Simulation summary

When MnPtNi4 in Cmmm (+1.5% uniaxial strain along [100]) is calculated with PBEsol, the lowest optical phonon at the zone centre (negative if imaginary) is 139.8 cm⁻¹. When YCd2AsO6 in #146 is calculated with LDA, the formation energy is -2.05 eV per atom.